DFT results

Within GGA-PBE, In2Al2BN5 (space group R3m) is found to have an average electron effective mass of 0.15 m_0.
InAlS3 (space group R-3) was studied in mBJ, where its average electron effective mass equals 0.21 m_0.
Within GGA-PBEsol, YTaO4 (space group I-4m2) (on the lattice of ScTaO4) (remark: doubtful) is found to have an average electron effective mass of 0.43 m_0.
SnZrSe4 (space group I-4) was studied in GGA-PBE, where its average electron effective mass equals 0.71 m_0.
CdMgZn2Se4 (space group P-42m) (+0.8% biaxial strain in the (110) plane) was studied in GGA-PBE, where its average electron effective mass equals 0.11 m_0.
K2SeBr6 (space group Fm-3m) (+1% uniaxial strain along [111]) was studied in GLLB-SC (remark: doubtful), where its average electron effective mass equals 0.41 m_0.
Within GGA-PBE, ZrPtGe (space group F-43m) is found to have an average electron effective mass of 1.13 m_0.
SnPbZrTiO6 (space group Pmm2) was studied in GGA-PBE (remark: doubtful), where its average electron effective mass equals 0.98 m_0.
InAl5P3As3 (space group Cm) was studied in GGA-PBE (remark: doubtful), where its average electron effective mass equals 0.35 m_0.
Within optB88-vdW, ordered Mo0.5W0.5S2 (space group P-6m2) (-0.8% biaxial strain in the (0001) plane) is found to have an average electron effective mass of 0.58 m_0.
beta-lithium orthophosphate (+2.4% uniaxial strain along [001], other dimensions held) was studied in rSCAN, where its average electron effective mass equals 0.60 m_0.
Within GGA-PBE, lead zirconate titanate 50/50 (Pb2ZrTiO6) (space group Pmm2) (remark: doubtful) is found to have an average electron effective mass of 1.15 m_0.
Within GGA-PBE, YScGaN3 (space group Cm) (-3% biaxial strain in the (001) plane) is found to have an average electron effective mass of 0.26 m_0.
Within GGA-PBEsol, Si2As2O (space group Cmc21) (-2.25% biaxial strain in the (100) plane, other dimensions held) is found to have an average electron effective mass of 0.35 m_0.
Within GLLB-SC, GaAl2N2P (space group P21) (+1% uniaxial strain along [100]) is found to have an average electron effective mass of 0.26 m_0.
Ga4Cl7 (space group R-3m) (at 4 GPa) was studied in GGA-PBEsol, where its average electron effective mass equals 0.48 m_0.
ZnAl2ZrN4 (space group Pm) (at 9 GPa) was studied in GGA-PBEsol (remark: doubtful), where its average electron effective mass equals 0.37 m_0.
Cd2Zn3S3Se2 (space group R3m) was studied in PBE+D3, where its average electron effective mass equals 0.12 m_0.
Li2GeTeO6 (space group R3) was studied in GGA-PBE, where its average electron effective mass equals 0.55 m_0.
Within LDA, antimony sulphoiodide (SbSI) (space group Pnma) (+2.25% uniaxial strain along [001]) is found to have an average electron effective mass of 0.31 m_0.
SnSi5 (space group I-4m2) was studied in LAK, where its average electron effective mass equals 0.30 m_0.
PbCdTe2 (space group P3m1) was studied in rSCAN, where its average electron effective mass equals 0.33 m_0.
Ba2ScTaO6 (space group P4/mmm) was studied in GGA-PBEsol (remark: doubtful), where its average electron effective mass equals 0.43 m_0.
MgZnSn2O6 (space group Pm) (+1.5% uniaxial strain along [010], other dimensions held) was studied in vdW-DF, where its average electron effective mass equals 0.18 m_0.